polar orthorhombic (Pca21) ZrO2 with Ca on 6.25% of the cation sites and compensating vacancies on 3.12% of the O sites, (001) film at +2% biaxial strain, one quasi-random Zr30Ca2O62 cell, single domain, axis 1 the long one and 3 along the polarization as counted from fluorite / r²SCAN+rVV10 (remark: not checked against measurements; the polar phase is strongly distorted) / e31 1.94 C/m² / e32 -3.92 C/m² / e15 -0.07 C/m² / e24 1.95 C/m²
amorphous In-Ga oxide (In:Ga = 2:1), O atom (neighbours In at 2.05 Å (which has 4 O), Ga at 2.16 Å (5 O), In at 2.19 Å (5 O), In at 2.53 Å (6 O)), defect-free, quenched sample 6, 1 eV broadening, energy scale calibrated to ZnO's measured peak / r²SCAN with half a core hole (remark: not checked against measurements; a learned potential made the glass) / O K-edge absorption cross section at the 1st of 4 peaks 1.16 Mb / peak absorption cross section at the oxygen K edge (2nd peak out of 4) 0.92 Mb / σ_peak (O K-edge XAS, peak 3 of 4) 0.79 Mb / O K-edge NEXAFS peak height (absolute cross section, 4th of 4 peaks) 0.42 Mb
interstitial hydrogen in amorphous indium titanium oxide (In:Ti = 5:1), charge: -1, H–In bonds: 1.71 Å and 2.33 Å, nearest O to H: 2.47 Å / r2SCAN (remark: a learned potential made the glass; this method's wavenumbers just missed their lab check) / ω_max of H (harmonic) 1799 cm⁻¹ / Bader atomic charge of H -0.33 e
bare Ir(111), Cl atom (in Cl4Mo; bonded to Mo, and to Ir of the surface; one of 3 alike) of the adsorbed product of the step MoCl5 → MoCl4* + Cl*, coverage 0.98 per nm² / r²SCAN+rVV10 (remark: the product may have lower forms) / bond distance R(Cl–Mo) 2.43 Å / distance from adsorbate Cl to the bonded surface Ir atom 2.44 Å / height above the topmost non-hydrogen atom of the adsorbate-free surface 2.5 Å
interstitial N just below the surface of Mo/Si-terminated tetragonal MoSi₂(110), areal nitrogen concentration 1.9 nm⁻², lowest-energy configuration with the atom 2.15–4.3 Å below the surface / BEEF-vdW on rescaled rev-vdW-DF2 geometries (remark: the same calculation in rev-vdW-DF2 missed its lab check on pure metals) / absorption energy of N relative to NH₃(g) − 3/2 H₂(g) (negative = exothermic) 3.58 eV / energy relative to the adsorbed state N* 3.93 eV
AlH(CH₃)₂* dissociation into Al(CH₃)₂* and H* on Al-terminated Al₃Ti(110) with 15.0 preadsorbed F atoms per nm², lateral cell area: 1.4 nm² / harmonic transition-state theory on optB88-vdW//rev-vdW-DF2 (remark: the same calculation in rev-vdW-DF2 missed its lab check on clean surfaces' barriers; the layer has a lower arrangement that the search missed; the saddle has no imaginary mode on a rigid slab; the surface itself rearranges; may include a further rebuilding of the surface; any barrier to entering the layer is left out) / log10 of the reactive uptake coefficient at 300 °C, excluding site blocking by the layer 0.0
monoclinic HfO₂ in P2₁/c, complex of a W dopant on a Hf site and a Mg dopant on a Hf site (W_Hf–Mg_Hf), charge +1, spin 1/2, about C1 symmetry, nucleus: Hf with 7 O at 2.04 to 2.24 Å, 2.24 Å from the atom with the most spin / r²SCAN on HSE06 geometries (remark: this charge is never the stable one; the isotropic part lacks core polarization) / ¹⁷⁷Hf isotropic hyperfine parameter a_iso -14.7 MHz / dipolar ¹⁷⁷Hf hyperfine coupling constant T (A∥ = a_iso + 2T) -0.61 MHz
S/Mo(100) at a coverage of 7.6 atoms/nm², recoil ejection of Mo from the surface, kick along the outward normal to Mo, 9 Mo-Mo and 4 Mo-S bonds to the surface, 1.25 Å below the highest atom, 0.79 nm² cell at 0 K, one trajectory at 8.432 eV recoil / r²SCAN molecular dynamics / molybdenum height increase Δh at 135.08 fs 3.53 Å / molybdenum height increase Δh at 177.55 fs 4.04 Å / molybdenum height increase Δh at 237 fs 4.53 Å
amorphous In-Ga-Zn-O (In:Ga:Zn = 3:2:1), O atom (bonded to 3 In and 1 Zn; to 4 In and 1 Zn without the defect; 3.11 Å from the defect) at an O vacancy holding two H (charge +2; as one H on metal and a hydroxyl; the missing O was bonded to 2 In, 1 Ga and 1 Zn; nearest metals Zn at 1.8 Å, Ga at 1.9 Å, In at 2.8 Å, In at 2.8 Å and In at 3.2 Å) / HSE06 on r²SCAN geometries (remark: such values missed their lab check; a learned potential made the glass) / nuclear quadrupole coupling constant C_Q of ¹⁷O -1.99 MHz
fluorine-terminated (101) surface of α-cristobalite SiO₂ with 4.9 F atoms/nm², surface O atom (bonded to 2 Si, and to Zr of the adsorbate; 1.3 Å below the adsorbate-free surface's top heavy atom) beside reacted Zr(NMe2)4 (split into C6H18FN3Zr (with F from the slab, on O and Si) and C2H6N (on Si)), coverage 0.61 × 10¹⁴ cm⁻² / PBEsol ΔSCF on r²SCAN+rVV10 geometries (remark: its lab check passed, but had no case like this; other products may be lower) / O 1s binding energy (referenced to the vacuum level of the adsorbate-free surface, calibrated to one measured line) 538.70 eV / O 1s CLS relative to the substrate component -0.23 eV
CuCl* dissociation step to Cu* + Cl* on θ-phase CuAl₂(001), Al termination, 6.2 C₂H₅ per nm² precoverage, lateral cell area: 1.46 nm² / optB88-vdW//rev-vdW-DF2 (remark: the same calculation in rev-vdW-DF2 missed its lab check on clean surfaces' barriers; the surface itself rearranges; the layer has a lower arrangement that the search missed) / activation energy from the adsorbed reactant 0.53 eV
gaseous FeCpH(CO), name: carbonyl(cyclopentadienyl)hydridoiron / CCSD(T)//ωB97X-D3(BJ) (remark: not checked against measurements; spin-contaminated) / VEA 0.97 eV / adiabatic electron affinity 1.27 eV / vertical electron detachment energy of the anion 1.31 eV
reaction NH₃* → NH₂* + H* on Ru(101̄5) precovered with 1.2 DMBD per nm², 1.69 nm² cell, dmbd: 2,3-dimethylbutadiene / harmonic transition-state theory on rev-vdW-DF2 (remark: this method missed its lab check on clean surfaces' barriers; any barrier to entering the layer is left out) / log10 of the reactive uptake coefficient at 300 °C, excluding site blocking by the layer 0.0
short-circuited RuAl(110)/Hf₀.₅Zr₀.₅O₂(001)/RuAl(110) capacitor with a ferroelectric Pca2_1 film, d = 8 cation planes, ordered, CsCl-type RuAl strained to the film, ideal abrupt interfaces, one domain, P counted from cubic fluorite, top-interface coverage of 1/2 added F per outermost cation, polarized toward the top interface / r²SCAN+rVV10 (remark: not checked against measurements) / zero-field out-of-plane polarisation of the structure at the film centre, referenced to the cubic fluorite phase 59.2 μC/cm2 / electric displacement at the centre of the film 60.4 μC/cm2 / εzz at the film center (relative to bulk at the same in-plane lattice) -0.3 % / mean bulk cation–anion polar displacement along the out-of-plane direction 0.29 Å
single interstitial Y atom in a-TiN, geometry-optimized from the largest cavities, site average / PBEsol on r²SCAN geometries (remark: not checked against measurements; a learned potential made the glass; an estimate, as the glass settled further at some sites) / solution energy relative to bulk Y -0.80 eV
SiCl₃ on Rh(100) / rev-vdW-DF2 (remark: this method missed its lab check; some starts fell apart, so it may be short-lived) / formation energy relative to HCl(g), SiH₄(g) and H₂(g) -4.42 eV
a Ge vacancy near the interface of SiO2 on Ge(001), 0.8 Å into the Ge from interface 1, at a site bonded to 2 Ge + 2 O / r2SCAN (remark: one site in one model; one charge is only metastable; the defect moves or rebonds away from this site; a nearby site is lower; a lower state of another sort isn't counted; includes a wider rearrangement of the stack; not converged with the cell's size; the same calculation in HSE06 missed its lab check) / -2/-3 trap level above the germanium valence band edge 0.28 eV
pristine cobalt (0001) substrate, surface Co atom (bonded to 9 Co, and to N of the adsorbate; 0.3 Å above the adsorbate-free surface's top heavy atom) beside intact adsorbed NEt3, coverage 1.19 × 10¹⁴ cm⁻² / RPBE ΔSCF on r²SCAN+rVV10 geometries (remark: its lab check passed, but had no case like this; about the mean of a spin-split line) / Co 2p3/2 CLS relative to the substrate component -0.21 eV
Ge in Fd3̄m, sodium interstitial at the 30° Shockley partial, Burgers vector 1/6⟨112⟩, line along ⟨110⟩, glide plane (111), core structure: glide set, with its core atoms paired along the line, one defect per 16.1 Å of line / HSE06 on r²SCAN geometries (remark: the same calculation in r2SCAN missed its lab check in Si; an electronic state is unsure) / dislocation binding energy of the defect with charge +1, positive if attractive 1.34 eV
bare (110)-oriented RuAl surface, ordered monolayer of the carboxylic acid C3H6O2 (R-COOH → RCOO* + ½ H2, R = ethyl), 1-molecule cell, 3.99 molecules/nm² / r²SCAN+rVV10 on rev-vdW-DF2 geometries (remark: this kind of calculation missed its lab check; r2SCAN+rVV10's magnetism here may be an artefact; such changes were mostly too negative) / ΔΦ -1.18 eV
interstitial H in amorphous InGaZnO4 / HSE06 (remark: a learned potential made the glass; the activation energy is too high, to judge by measurements) / sample-to-sample standard deviation of the long-range migration barrier out of the deepest site, charge state +1 0.18 eV
N_O with added H near the a-SiO₂/a-InGaZnO₄ interface, within non-crystalline SiO₂, 1.3 Å from interface no. 1 / HSE06 (remark: one site in one model; the passivant doesn't stay bonded at the defect; this method missed its lab check) / (+1/0) charge transition level above the VBM of amorphous InGaZnO₄ 0.46 eV
diamond (C), complex of the vacancy and the vacancy (V_C–V_C), total magnetization (μB): 0 for q = +2, 1 for q = +1 / HISS (remark: this method missed its lab check) / E(2+/+) - E_VBM 0.19 eV / E_CBM - E(2+/+) 5.83 eV
initially clean ZrN(100) after adsorption of 19.1 S atoms per nm², A = 0.84 nm² per surface cell / r²SCAN+rVV10 (remark: a rebuilt layer, which a real surface needn't reach; from a provisional projection; the slab may be too thin) / mean ICOHP per S–Zr bond for added S coordinated to 4 Zr and lying more than 0.6 Å below at least one of them -2.80 eV / average ICOBI-derived bond order between added S and its bonded Zr neighbors (4 in all, at least one more than 0.6 Å above it) 0.50